{"formula": "AgIn2Sn2", "sg": "#139", "case": "+1% uniaxial strain along [110]", "xc": "GGA-PBEsol", "remark": "doubtful", "strain energy per atom [meV atom⁻¹]": 0.302}
{"formula": "iron selenide", "sg": "#129", "observed": "a = 3.773, c = 5.529 Å (PbO type (B10), low-temperature form), density = 6.7 g/cm³ (300 K)", "xc": "rev-vdW-DF2", "remark": "doubtful", "unit-cell edge length a [Å]": 3.643, "c-axis length [Å]": 5.472, "crystallographic density D_x [g/cm³]": 6.166, "avg. NN distance r_NN [Å]": 2.300, "smallest first-neighbour distance of selenium [Å]": 2.300, "first-shell Se bond distance (max.) [Å]": 2.300}
{"formula": "TaNbC2", "sg": "#123", "xc": "SevenNet-0 (machine-learned potential)", "bulk modulus K [GPa]": 307}
{"formula": "MnFeCoPd", "sg": "#25", "case": "on the lattice of MnFeCoNi", "xc": "RPBE", "net spin moment [Bohr magnetons per atom]": 0.00}